Relaxed structures from a DFT study of interstitial H near the interface of Si3N4 on the polar faces of GaN

They can include metastable forms and reference structures, such as a clean host or a free molecule. Learned potentials proposed many of the starting structures, and made any amorphous part.

A periodic cell (Ga75H22N146Si50, charge -1), relaxed in r2SCAN:
293
Lattice="11.4786 0 0 -0.4415 11.4701 0 -0.2932 -0.2245 23.9293" pbc="T T T"
H 7.23 10.304 0.022
N 10.155 1.231 0.44
N 0.028 6.629 0.542
N 9.179 4.404 0.685
N 1.677 0.433 0.837
N 6.985 1.967 0.794
N 3.831 2.713 0.835
N 0.756 3.566 0.831
N 6.124 4.981 0.762
N 2.159 8.858 0.828
N 10.531 9.636 0.781
N 4.293 11.092 0.776
N 3.051 5.778 0.86
N 8.296 7.356 0.925
N 5.258 8.08 0.89
N 7.409 10.406 1.01
Ga 8.732 2.498 1.249
Ga 10.128 7.839 1.347
Ga 9.225 10.974 1.315
Ga 6.519 0.276 1.446
Ga 0.395 1.68 1.358
Ga 5.684 3.172 1.408
Ga 10.946 4.875 1.417
Ga 4.745 6.263 1.413
Ga 1.777 7.031 1.365
Ga 0.833 10.184 1.385
Ga 3.364 0.902 1.453
Ga 2.577 4.088 1.462
Ga 7.838 5.56 1.458
Ga 3.909 9.34 1.49
Ga 6.992 8.616 1.559
N 0.347 1.746 3.334
N 8.787 2.509 3.267
N 10.959 4.836 3.336
N 1.684 7.093 3.348
N 10.097 7.85 3.308
N 9.211 10.942 3.294
N 6.524 0.201 3.398
N 3.464 0.952 3.401
N 5.644 3.265 3.366
N 2.561 4.007 3.403
N 7.866 5.554 3.377
N 4.806 6.321 3.38
N 3.901 9.368 3.407
N 0.806 10.127 3.357
N 6.994 8.617 3.46
Ga 1.672 0.455 3.991
Ga 10.083 1.241 3.993
Ga 7.003 2.001 3.963
Ga 3.891 2.739 4.03
Ga 0.794 3.514 4
Ga 9.202 4.272 3.984
Ga 6.092 5.035 4.023
Ga 3.016 5.811 3.987
Ga -0.06 6.606 4.018
Ga 8.342 7.339 4.02
Ga 2.113 8.866 4.022
Ga 10.521 9.65 3.977
Ga 7.446 10.432 4.009
Ga 5.22 8.088 4.059
Ga 4.334 11.162 4.056
N 6.996 1.996 5.93
N 9.204 4.283 5.932
N 3.012 5.812 5.947
N 10.518 9.653 5.932
N 1.677 0.464 5.959
N 10.082 1.23 5.953
N 3.891 2.75 5.976
N 0.798 3.518 5.951
N 6.102 5.042 5.96
N -0.076 6.589 5.96
N 8.332 7.351 5.958
N 5.216 8.103 5.988
N 2.121 8.883 5.965
N 7.443 10.421 5.958
N 4.333 11.167 5.994
Ga 6.548 0.216 6.605
Ga 3.437 0.972 6.628
Ga 0.37 1.74 6.629
Ga 8.753 2.501 6.589
Ga 5.661 3.255 6.599
Ga 2.565 4.031 6.607
Ga 10.97 4.797 6.599
Ga 7.871 5.56 6.572
Ga 4.772 6.311 6.611
Ga 1.702 7.094 6.601
Ga 10.093 7.883 6.609
Ga 6.991 8.631 6.588
Ga 3.885 9.379 6.618
Ga 0.799 10.156 6.626
Ga 9.206 10.917 6.614
N 8.749 2.508 8.536
N 5.652 3.254 8.544
N 10.98 4.801 8.546
N 7.863 5.574 8.504
N 1.707 7.1 8.532
N 6.983 8.636 8.527
N 3.884 9.37 8.546
N 6.536 0.206 8.56
N 3.436 0.975 8.576
N 0.377 1.74 8.595
N 2.564 4.026 8.557
N 4.774 6.306 8.551
N 10.097 7.911 8.551
N 0.805 10.155 8.586
N 9.205 10.917 8.568
Ga 9.192 4.314 9.138
Ga 8.323 7.362 9.133
Ga 10.076 1.236 9.198
Ga 6.979 1.994 9.188
Ga 3.884 2.76 9.227
Ga 6.108 5.036 9.179
Ga 2.997 5.811 9.212
Ga -0.059 6.614 9.16
Ga 5.214 8.1 9.17
Ga 2.132 8.868 9.242
Ga 7.432 10.409 9.193
Ga 4.305 11.147 9.196
Ga 1.695 0.448 9.286
Ga 0.821 3.526 9.255
Ga 10.538 9.685 9.293
N 8.333 7.381 11.043
N 10.053 1.25 11.134
N 6.981 1.986 11.145
N 9.179 4.351 11.057
N 6.112 5.011 11.126
N 2.99 5.796 11.137
N -0.062 6.647 11.067
N 5.233 8.077 11.098
N 4.274 11.115 11.122
N 3.886 2.764 11.176
N 2.154 8.856 11.167
N 7.421 10.413 11.156
N 1.701 0.44 11.252
N 0.813 3.54 11.251
N 10.542 9.745 11.316
Ga 6.468 0.181 11.709
Ga 8.762 2.571 11.693
Ga 10.944 4.89 11.666
Ga 7.847 5.634 11.734
Ga 4.756 6.296 11.745
Ga 10.089 7.898 11.748
Ga 6.994 8.602 11.709
Ga 5.653 3.236 11.781
Ga 3.473 0.969 11.875
Ga 0.344 1.717 11.851
Ga 2.601 4.068 11.929
Ga 1.694 7.067 11.908
Ga 3.935 9.316 11.862
Ga 9.123 11.003 11.869
Ga 0.936 10.101 12.002
H 3.154 7.471 13.056
H 3.686 1.116 13.441
H 0.196 1.518 13.387
N 6.16 0.097 13.55
N 8.915 2.929 13.548
N 10.713 5.171 13.595
N 5.061 6.174 13.635
N 9.936 7.818 13.636
N 7.027 8.327 13.598
N 8.039 5.758 13.662
N 2.983 4.323 13.802
N 1.218 7.078 13.793
N 4.277 8.965 13.849
N 9.042 -0.011 13.937
N 5.604 3.17 13.884
N 1.612 9.757 13.879
H -0.063 4.535 14.001
H 6.581 3.429 14.072
Si 9.105 4.544 14.093
Si 8.372 7.409 14.163
Si 5.528 7.715 14.205
Si -0.331 6.809 14.3
Si 2.49 8.205 14.279
H 4.552 9.854 14.275
H 0.466 2.658 14.435
Si 4.585 4.716 14.365
H 9.342 10.954 14.478
Si 5.67 1.383 14.616
Si 6.984 11.183 14.628
Si 8.862 1.702 14.718
N 0.572 3.393 15.139
Si 0.943 10.515 15.192
N 7.302 1.377 15.344
Si 2.19 3.921 15.255
N 1.567 0.738 15.471
N 10.703 10.602 15.631
N 3.372 2.739 15.839
N 9.192 4.27 15.76
N 4.692 0.477 15.904
N 10.148 1.804 15.886
N 5.749 7.63 15.92
N 8.468 7.847 15.875
N 6.604 10.174 15.93
N -0.45 6.737 16.046
N 4.705 4.845 16.1
N 2.867 7.966 16.088
Si -0.053 0.757 16.234
Si 10.634 3.432 16.165
Si 3.042 1.167 16.252
H 9.03 5.055 16.377
N 1.939 5.238 16.411
Si 7.056 8.59 16.458
N 1.296 9.945 16.843
Si 9.78 7.554 16.921
Si 4.401 7.899 16.863
Si 5.274 10.854 16.912
Si 4.535 3.347 16.978
H 6.432 2.074 17.078
Si 3.435 5.403 17.203
Si 0.484 5.732 17.152
Si -0.348 10.149 17.253
Si 2.527 9.092 17.531
N 4.252 9.556 17.498
N 11.07 4.185 17.613
N 5.698 2.371 17.728
N 2.594 1.343 17.903
H 6.794 6.028 17.867
N 10.302 8.894 17.935
N -0.124 0.27 17.968
N 9.376 6.413 18.121
N 4.069 6.697 18.106
N 6.855 0.113 18.179
N 3.492 4 18.198
N 7.102 8.766 18.169
H 2.056 0.594 18.313
H 8.777 2.102 18.581
N 0.593 6.724 18.594
Si 7.911 5.966 18.821
Si 2.669 2.719 18.919
Si 7.377 10.358 18.888
Si 10.06 3.865 19.044
Si 5.912 1.266 19.148
N 9.654 2.178 19.094
N 2.113 8.827 19.309
Si 10.384 0.66 19.385
N 8.35 4.397 19.351
Si 10.558 6.494 19.386
N 8.988 10.662 19.498
Si 10.117 9.284 19.631
Si 6.508 8.12 19.725
Si 4.279 6.271 19.82
N 4.976 -0.076 19.949
Si 1.605 7.256 19.929
N 1.299 3.015 19.957
N 3.807 2.289 20.113
N 10.921 4.954 20.08
N 5.429 4.89 20.173
N 2.565 5.849 20.27
N 7.493 6.85 20.269
N 9.899 7.766 20.326
N 4.9 7.918 20.278
N 6.644 9.75 20.326
N 6.391 2.454 20.382
Si 7.112 4.01 20.447
N 2.142 0.308 20.495
Si 1.124 4.641 20.606
N -0.019 9.875 20.582
Si 1.725 10.048 20.55
Si 3.773 0.73 20.788
Si 4.887 3.358 20.751
Si 4.781 9.728 20.8
Si 1.13 1.587 21.044
N 10.99 0.928 21.122
H -0.377 10.685 21.104
Si 8.694 7.369 21.477
H 0.167 8.224 21.519
N 0.704 7.357 21.561
N 3.136 9.867 21.665
Si 7.258 10.088 21.923
N 8.362 0.279 22.145
N 7.359 4.287 22.182
N 0.774 4.821 22.319
N 8.204 8.742 22.332
N 4.508 3.63 22.412
N 9.545 6.019 22.366
N 5.526 10.14 22.408
H 7.563 0.822 22.494
N 4.07 0.931 22.468
Si 9.804 1.251 22.486
N 1.67 2.29 22.532
N 10.116 3.027 22.517
H 5.491 6.114 22.562
Si -0.162 6.231 22.646
Si 8.966 4.39 22.838
Si 5.779 4.715 22.94
Si 3.421 2.397 23.043
Si 0.377 3.344 23.038
Si 4.043 10.82 22.953
H 1.922 8.632 23.735
H 10.164 9.395 23.689
H 7.949 7.289 23.844
H 5.004 7.912 23.8

A periodic cell (Ga75H22N146Si50, charge -1), relaxed in r2SCAN:
293
Lattice="11.4786 0 0 -0.4415 11.4701 0 -0.2932 -0.2245 23.9293" pbc="T T T"
H 7.222 10.313 0.023
N 10.156 1.229 0.449
N 0.033 6.621 0.535
N 9.179 4.399 0.686
N 1.681 0.43 0.84
N 6.988 1.964 0.799
N 3.833 2.71 0.835
N 0.759 3.562 0.828
N 6.124 4.979 0.761
N 2.163 8.855 0.825
N 10.534 9.632 0.776
N 4.299 11.089 0.784
N 3.053 5.775 0.861
N 8.299 7.352 0.92
N 5.259 8.077 0.889
N 7.411 10.403 1.011
Ga 8.734 2.496 1.248
Ga 10.132 7.833 1.335
Ga 9.227 10.97 1.31
Ga 6.522 0.273 1.448
Ga 3.369 0.899 1.449
Ga 0.399 1.677 1.354
Ga 5.685 3.17 1.402
Ga 10.948 4.871 1.41
Ga 4.748 6.26 1.408
Ga 1.779 7.027 1.357
Ga 0.836 10.18 1.379
Ga 2.579 4.083 1.456
Ga 7.84 5.557 1.452
Ga 3.912 9.336 1.488
Ga 6.994 8.613 1.552
N 0.351 1.741 3.332
N 8.79 2.504 3.266
N 10.963 4.831 3.332
N 1.688 7.089 3.344
N 10.101 7.844 3.3
N 9.214 10.936 3.291
N 6.526 0.197 3.4
N 3.468 0.947 3.4
N 5.647 3.26 3.363
N 2.565 4.002 3.4
N 7.868 5.549 3.373
N 4.809 6.317 3.379
N 3.904 9.363 3.407
N 0.809 10.121 3.354
N 6.996 8.612 3.456
Ga 1.676 0.449 3.983
Ga 10.086 1.236 3.986
Ga 7.006 1.997 3.956
Ga 3.894 2.733 4.024
Ga 0.798 3.509 3.992
Ga 9.206 4.268 3.975
Ga 6.095 5.029 4.015
Ga 3.018 5.806 3.978
Ga -0.057 6.602 4.009
Ga 8.346 7.335 4.009
Ga 2.116 8.861 4.017
Ga 10.525 9.645 3.968
Ga 7.45 10.427 4.002
Ga 5.223 8.083 4.055
Ga 4.337 11.157 4.054
N 10.086 1.224 5.947
N 7 1.989 5.925
N 0.804 3.512 5.945
N 9.209 4.277 5.925
N 3.015 5.806 5.942
N 8.335 7.346 5.949
N 10.521 9.647 5.925
N 1.681 0.457 5.953
N 3.895 2.743 5.973
N 6.106 5.034 5.955
N -0.072 6.585 5.954
N 5.219 8.097 5.987
N 2.124 8.876 5.963
N 7.446 10.415 5.952
N 4.336 11.16 5.995
Ga 6.553 0.21 6.598
Ga 3.439 0.965 6.622
Ga 0.374 1.732 6.618
Ga 8.757 2.494 6.579
Ga 5.665 3.245 6.591
Ga 2.571 4.024 6.6
Ga 10.975 4.791 6.585
Ga 7.876 5.555 6.558
Ga 4.776 6.301 6.599
Ga 1.707 7.087 6.593
Ga 10.096 7.879 6.596
Ga 6.996 8.627 6.576
Ga 3.886 9.373 6.615
Ga 0.801 10.15 6.616
Ga 9.209 10.911 6.605
N 8.753 2.501 8.526
N 5.658 3.239 8.538
N 10.989 4.795 8.531
N 7.869 5.57 8.492
N 4.78 6.292 8.543
N 1.713 7.093 8.531
N 10.1 7.907 8.541
N 6.986 8.632 8.516
N 6.541 0.198 8.555
N 3.438 0.966 8.573
N 0.383 1.731 8.582
N 2.574 4.02 8.555
N 3.883 9.361 8.551
N 0.806 10.146 8.579
N 9.207 10.91 8.559
Ga 9.201 4.307 9.116
Ga -0.06 6.607 9.136
Ga 8.326 7.359 9.118
Ga 5.224 8.087 9.146
Ga 10.081 1.229 9.187
Ga 6.988 1.984 9.185
Ga 3.89 2.748 9.225
Ga 0.828 3.516 9.24
Ga 6.118 5.019 9.159
Ga 3.005 5.803 9.204
Ga 2.123 8.865 9.232
Ga 7.437 10.403 9.192
Ga 4.313 11.145 9.187
Ga 1.695 0.439 9.281
Ga 10.537 9.683 9.287
N 9.196 4.354 11.032
N -0.064 6.646 11.049
N 8.332 7.383 11.028
N 10.058 1.245 11.116
N 6.995 1.972 11.145
N 6.129 4.987 11.106
N 2.997 5.804 11.146
N 5.233 8.052 11.079
N 4.279 11.101 11.12
N 1.694 0.419 11.239
N 3.892 2.749 11.175
N 0.824 3.533 11.229
N 2.132 8.844 11.184
N 7.425 10.401 11.154
N 10.539 9.742 11.303
Ga 10.96 4.877 11.646
Ga 6.477 0.169 11.728
Ga 8.78 2.575 11.678
Ga 7.863 5.627 11.704
Ga 4.787 6.255 11.715
Ga 10.08 7.903 11.732
Ga 6.989 8.595 11.704
Ga 0.347 1.711 11.844
Ga 5.663 3.213 11.779
Ga 1.669 7.06 11.823
Ga 3.917 9.293 11.759
Ga 3.458 0.952 11.881
Ga 2.601 4.049 11.932
Ga 9.128 11.005 11.876
Ga 0.9 10.107 12.048
H 3.583 1.039 13.443
H 0.215 1.522 13.375
N 9.005 2.969 13.517
N 6.167 0.058 13.565
N 10.795 5.228 13.563
N 8.069 5.771 13.614
N 5 6.111 13.611
N 9.976 7.825 13.627
N 6.969 8.282 13.59
N 1.397 7.137 13.739
N 4.035 8.711 13.745
N 2.966 4.259 13.797
N 9.1 -0.011 13.902
N 5.627 3.148 13.87
H -0.016 4.557 14
N 1.458 9.821 13.964
H 6.591 3.453 14.056
Si 9.167 4.591 14.06
Si 8.384 7.412 14.145
H 4.25 9.643 14.135
Si 5.473 7.627 14.196
Si -0.225 6.853 14.261
Si 4.563 4.641 14.36
H 0.446 2.662 14.475
Si 2.336 8.383 14.485
H 9.407 10.968 14.471
Si 5.769 1.391 14.65
Si 7.038 11.187 14.619
Si 8.926 1.728 14.67
N 0.534 3.463 15.103
N 7.395 1.395 15.284
Si 2.184 3.864 15.266
Si 0.996 10.707 15.331
N 1.36 0.941 15.552
H 2.655 11.036 15.624
N 9.217 4.359 15.725
N 10.648 10.648 15.679
N 3.358 2.66 15.826
N 10.082 1.876 15.93
N 5.674 7.674 15.903
N 8.451 7.815 15.859
N 6.669 10.186 15.936
N 4.912 0.633 15.968
N -0.387 6.785 16.013
N 4.714 4.777 16.086
Si 3.017 1.038 16.188
Si 10.622 3.485 16.158
N 2.777 8.081 16.172
Si -0.171 0.798 16.305
H 9.037 5.143 16.337
N 1.971 5.243 16.39
Si 7.041 8.584 16.444
Si 9.793 7.562 16.9
Si 4.351 7.955 16.895
Si 5.348 10.916 16.91
Si 4.526 3.261 16.963
N 1.195 10.002 16.97
H 6.477 2.116 17.142
Si 0.519 5.75 17.142
Si 3.468 5.351 17.199
Si -0.448 10.18 17.282
N 4.248 9.63 17.488
N 11.079 4.203 17.612
Si 2.495 9.214 17.6
N 5.75 2.422 17.792
H 6.807 6.029 17.843
N 2.672 1.252 17.9
N 10.229 8.897 17.948
N -0.209 0.295 18.023
N 9.395 6.406 18.091
N 4.069 6.682 18.081
N 6.899 0.128 18.21
N 3.484 3.948 18.178
N 7.075 8.757 18.16
H 2.116 0.517 18.311
H 8.762 2.12 18.626
N 0.603 6.745 18.585
Si 7.925 5.97 18.798
Si 2.675 2.652 18.894
Si 7.382 10.341 18.905
Si 10.063 3.867 19.049
Si 5.935 1.271 19.174
N 9.629 2.191 19.157
N 8.353 4.409 19.348
N 2.135 8.835 19.348
Si 10.345 0.663 19.437
Si 10.57 6.49 19.368
N 8.973 10.641 19.561
Si 6.497 8.104 19.717
Si 10.108 9.271 19.654
Si 4.275 6.261 19.805
N 1.3 2.985 19.942
Si 1.614 7.254 19.931
N 4.995 -0.083 19.972
N 3.805 2.28 20.123
N 10.938 4.955 20.072
N 5.423 4.886 20.167
N 2.566 5.835 20.254
N 7.498 6.845 20.25
N 9.908 7.742 20.328
N 4.89 7.903 20.27
N 6.636 9.726 20.333
N 6.398 2.455 20.418
Si 7.11 4.019 20.443
N 2.148 0.294 20.517
Si 1.136 4.619 20.588
N -0.022 9.86 20.607
Si 1.723 10.04 20.587
Si 3.781 0.723 20.797
Si 4.885 3.354 20.752
Si 4.785 9.72 20.811
Si 1.131 1.575 21.046
H -0.382 10.678 21.115
N 10.989 0.915 21.152
Si 8.696 7.351 21.47
H 0.181 8.217 21.525
N 0.719 7.35 21.564
N 3.143 9.857 21.692
Si 7.265 10.07 21.924
N 8.364 0.263 22.162
N 7.358 4.302 22.182
N 0.782 4.808 22.307
N 8.209 8.72 22.333
N 4.505 3.632 22.414
N 9.551 6.006 22.363
N 5.535 10.126 22.422
H 7.561 0.804 22.505
N 4.078 0.926 22.478
Si 9.803 1.245 22.499
N 1.672 2.283 22.533
N 10.115 3.021 22.523
H 5.482 6.116 22.564
Si -0.154 6.218 22.632
Si 8.965 4.385 22.836
Si 5.777 4.718 22.936
Si 3.423 2.394 23.04
Si 0.38 3.338 23.032
Si 4.053 10.815 22.96
H 1.93 8.629 23.732
H 10.167 9.391 23.684
H 7.951 7.29 23.839
H 5.004 7.91 23.799

A periodic cell (Ga75H22N146Si50, charge +2, net moment 1 μB), relaxed in r2SCAN:
293
Lattice="11.4786 0 0 -0.4415 11.4701 0 -0.2932 -0.2245 23.9293" pbc="T T T"
H 7.237 10.317 0.022
N 10.164 1.231 0.448
N 0.033 6.638 0.54
N 9.179 4.408 0.685
N 6.99 1.972 0.787
N 3.843 2.723 0.839
N 0.754 3.584 0.843
N 6.129 4.987 0.752
N 3.06 5.783 0.849
N 2.176 8.865 0.808
N 10.537 9.646 0.761
N 4.301 11.098 0.785
N 8.301 7.364 0.917
N 5.265 8.086 0.885
N 1.681 0.468 1.017
N 7.418 10.41 1.01
Ga 8.724 2.516 1.257
Ga 10.126 7.841 1.339
Ga 9.226 10.978 1.321
Ga 0.322 1.766 1.401
Ga 5.706 3.191 1.413
Ga 10.939 4.901 1.421
Ga 4.754 6.269 1.407
Ga 1.786 7.028 1.359
Ga 0.825 10.111 1.387
Ga 6.544 0.283 1.456
Ga 3.469 0.94 1.494
Ga 2.584 4.102 1.468
Ga 7.842 5.571 1.452
Ga 3.927 9.339 1.494
Ga 6.998 8.62 1.557
N 0.361 1.751 3.343
N 8.799 2.515 3.268
N 10.97 4.846 3.337
N 1.696 7.107 3.339
N 10.113 7.864 3.298
N 0.823 10.152 3.334
N 9.224 10.951 3.293
N 6.535 0.21 3.402
N 3.474 0.96 3.414
N 5.658 3.271 3.368
N 2.574 4.015 3.404
N 7.878 5.562 3.371
N 4.817 6.328 3.374
N 3.913 9.378 3.407
N 7.005 8.625 3.458
Ga 1.687 0.468 4.018
Ga 10.083 1.246 4.001
Ga 7.015 2.009 3.969
Ga 3.908 2.761 4.041
Ga 0.808 3.537 4.007
Ga 9.211 4.283 3.983
Ga 6.107 5.046 4.019
Ga 3.029 5.824 3.983
Ga -0.048 6.618 4.013
Ga 8.355 7.347 4.011
Ga 2.133 8.871 4.019
Ga 10.527 9.659 3.972
Ga 7.457 10.436 4.009
Ga 5.235 8.091 4.056
Ga 4.356 11.161 4.067
N 7.013 2 5.935
N 9.221 4.289 5.929
N 3.025 5.821 5.941
N 8.352 7.36 5.947
N 10.541 9.663 5.923
N 1.696 0.473 5.968
N 10.101 1.239 5.955
N 3.907 2.756 5.985
N 0.815 3.525 5.953
N 6.12 5.048 5.957
N -0.059 6.598 5.954
N 5.23 8.11 5.984
N 2.133 8.894 5.96
N 7.461 10.429 5.957
N 4.348 11.175 6.003
Ga 6.568 0.222 6.604
Ga 3.457 0.98 6.634
Ga 0.384 1.751 6.63
Ga 8.769 2.51 6.587
Ga 5.683 3.262 6.593
Ga 2.581 4.044 6.604
Ga 10.984 4.807 6.59
Ga 7.891 5.57 6.559
Ga 4.788 6.315 6.597
Ga 1.717 7.1 6.592
Ga 10.11 7.891 6.596
Ga 7.01 8.635 6.57
Ga 3.9 9.382 6.612
Ga 0.815 10.163 6.626
Ga 9.225 10.924 6.605
N 8.767 2.513 8.539
N 5.678 3.255 8.546
N 11.002 4.808 8.538
N 7.891 5.584 8.492
N 4.793 6.305 8.538
N 1.725 7.106 8.53
N 10.119 7.922 8.542
N 7.005 8.638 8.508
N 3.898 9.371 8.549
N 6.555 0.206 8.572
N 3.458 0.98 8.596
N 0.398 1.747 8.6
N 2.585 4.038 8.561
N 0.827 10.168 8.592
N 9.229 10.925 8.563
Ga 9.215 4.323 9.123
Ga 6.139 5.045 9.146
Ga -0.045 6.62 9.139
Ga 8.346 7.371 9.117
Ga 5.243 8.096 9.138
Ga 10.094 1.244 9.19
Ga 7.004 1.998 9.18
Ga 3.908 2.777 9.205
Ga 0.839 3.537 9.244
Ga 3.022 5.824 9.203
Ga 2.141 8.873 9.227
Ga 7.462 10.399 9.165
Ga 4.327 11.139 9.179
Ga 1.708 0.459 9.278
Ga 10.558 9.69 9.279
N 9.208 4.36 11.044
N 8.358 7.399 11.03
N 10.075 1.259 11.132
N 6.156 5.012 11.09
N 3.015 5.825 11.148
N -0.052 6.655 11.055
N 5.26 8.061 11.063
N 7.453 10.399 11.139
N 4.301 11.087 11.147
N 7.003 1.974 11.169
N 3.912 2.783 11.18
N 0.836 3.547 11.242
N 2.143 8.853 11.17
N 1.736 0.453 11.287
N 10.572 9.761 11.313
Ga 6.521 0.164 11.628
Ga 3.518 0.989 11.745
Ga 8.795 2.591 11.687
Ga 10.967 4.894 11.654
Ga 7.882 5.646 11.708
Ga 4.809 6.275 11.715
Ga 10.102 7.914 11.738
Ga 7.005 8.591 11.704
Ga 5.691 3.267 11.754
Ga 1.679 7.073 11.831
Ga 3.918 9.229 11.815
Ga 9.149 11.007 11.833
Ga 0.356 1.74 11.858
Ga 2.603 4.087 11.924
Ga 0.942 10.115 12.02
H 0.192 1.528 13.389
N 6.095 -0.102 13.546
H 4.081 1.248 13.508
N 8.938 2.979 13.539
H 4.983 10.588 13.538
N 10.797 5.224 13.585
N 8.085 5.802 13.62
N 5.07 6.104 13.599
N 9.992 7.848 13.636
N 6.973 8.329 13.601
N 1.397 7.172 13.742
N 4.041 8.66 13.702
N 5.609 3.19 13.829
N 2.967 4.276 13.798
N 8.996 0.01 13.946
H -0.013 4.559 14.002
N 1.579 9.863 13.952
H 6.574 3.442 14.072
Si 9.153 4.604 14.075
Si 8.388 7.444 14.143
Si 5.434 7.674 14.169
Si 4.574 4.682 14.342
Si -0.212 6.867 14.266
Si 5.491 1.405 14.436
H 0.429 2.659 14.438
Si 2.461 8.374 14.433
H 9.309 10.976 14.464
Si 8.798 1.737 14.677
Si 6.972 11.155 14.672
N 0.542 3.39 15.146
N 7.165 1.372 15.151
Si 2.167 3.904 15.249
Si 0.84 10.578 15.243
H 3.833 10.976 15.264
N 1.431 0.801 15.494
N 9.195 4.338 15.741
N 10.621 10.61 15.69
N 4.566 0.308 15.846
N 3.363 2.684 15.817
N 10.037 1.837 15.905
N 5.677 7.645 15.896
N 8.466 7.848 15.862
N -0.386 6.784 16.017
N 6.589 10.163 15.964
N 4.706 4.788 16.085
Si 10.597 3.457 16.164
N 2.799 8.047 16.167
Si -0.19 0.777 16.282
Si 2.866 1.19 16.312
H 9.04 5.125 16.358
N 1.957 5.233 16.395
Si 7.03 8.545 16.449
Si 9.806 7.57 16.899
Si 4.363 7.905 16.895
N 1.279 10.042 16.892
H 6.383 1.974 17.041
Si 4.513 3.298 16.96
Si 5.32 10.789 17.023
Si 0.5 5.739 17.146
Si 3.452 5.368 17.201
Si -0.376 10.18 17.309
N 11.07 4.186 17.612
Si 2.49 9.145 17.59
N 4.24 9.553 17.556
N 5.597 2.2 17.654
H 6.807 6.037 17.838
N 2.511 1.35 17.949
N -0.181 0.301 18.003
N 10.305 8.895 17.956
N 9.397 6.418 18.089
N 4.063 6.672 18.1
N 6.87 0.096 18.207
N 3.493 3.963 18.186
N 7.073 8.747 18.163
H 1.929 0.629 18.351
N 0.606 6.724 18.589
H 8.717 2.127 18.706
Si 7.926 5.975 18.792
Si 7.388 10.323 18.911
Si 2.662 2.721 18.959
Si 10.057 3.868 19.049
N 9.634 2.188 19.142
Si 5.884 1.239 19.168
N 8.351 4.407 19.326
N 2.099 8.832 19.333
Si 10.346 0.664 19.432
Si 10.567 6.488 19.372
N 8.981 10.643 19.531
Si 6.496 8.094 19.731
Si 10.115 9.267 19.658
Si 4.271 6.256 19.825
Si 1.604 7.246 19.937
N 4.969 -0.105 19.961
N 1.313 3.01 20.011
N 3.833 2.256 20.1
N 10.928 4.953 20.079
N 5.423 4.88 20.158
N 6.399 2.461 20.336
N 2.562 5.835 20.271
N 7.498 6.835 20.254
N 9.902 7.743 20.326
N 4.887 7.899 20.281
N 6.638 9.722 20.336
Si 7.115 4.025 20.429
N 2.132 0.296 20.517
Si 1.122 4.644 20.622
N -0.029 9.865 20.613
Si 1.714 10.037 20.584
Si 4.895 3.347 20.742
Si 3.766 0.705 20.801
Si 4.777 9.699 20.818
N 10.98 0.912 21.148
Si 1.118 1.568 21.071
H -0.392 10.679 21.124
Si 8.696 7.348 21.476
H 0.165 8.206 21.523
N 0.711 7.345 21.564
N 3.132 9.859 21.688
Si 7.264 10.069 21.93
N 8.357 0.267 22.164
N 7.357 4.283 22.168
N 0.779 4.807 22.332
N 8.215 8.725 22.332
N 4.509 3.619 22.4
N 9.549 6.006 22.366
N 5.529 10.121 22.418
H 7.557 0.8 22.526
N 4.064 0.92 22.479
Si 9.791 1.25 22.497
N 10.112 3.02 22.525
H 5.481 6.11 22.545
N 1.647 2.233 22.589
Si -0.16 6.221 22.649
Si 8.961 4.386 22.836
Si 5.78 4.717 22.93
Si 3.435 2.396 23.049
Si 0.362 3.338 23.049
Si 4.057 10.812 22.961
H 1.947 8.622 23.715
H 10.15 9.391 23.67
H 7.951 7.304 23.836
H 5.012 7.919 23.794
